Simulation summary

Formula; Symmetry; Method; Remark; Electron effective mass [m0]
monoclinic C1 K2 N4 Na2 Si1; Cm; r2SCAN+D4; -; 0.60
monoclinic thallium hafnium bromide; C2/m; MVS; -; 1.55
monoclinic Cd1 Mg1 Se3 Zn1; Cm; DFT (r2SCAN); -; 0.15
tetragonal strontium thioaluminate; I422; HISS; -; 0.53
Ba2CaSrNb2O9; P-3m1; r2SCAN+D3(BJ); -; 0.90
rhombohedral S5 Se1 Sn3; R3; HSE06+D3(BJ); -; 0.36
CaZn2SSe2; I-4m2; PBEsol+D3; -; 0.19
trigonal Mg2 Pb2 S1 Se3; P3m1; MGGAC; -; 0.49
RbCdIrI4Cl2; C2; r2SCAN+D3(BJ)-ATM+SOC; -; 1.62
rhombohedral Al2 Mg3 Se6; R3; optPBE-vdW; -; 0.23
MgHg2Te3; P3m1; DFT (r2SCAN); doubtful: the gap is so narrow that the bands may be inverted; 0.03
Sr3BrCl5; Amm2; DFT (PBEsol); -; 0.55